DFT results

At the HSE06@PBE level, a sheet of SnPtS4 [C2/m] (2 layers) shows a valence band maximum below the vacuum level of 6.61 eV.

At the PBEsol level, the (110) surface of ZrSiO4 [I41/amd] (9.4 Å film) shows a valence band maximum below the vacuum level of 7.84 eV.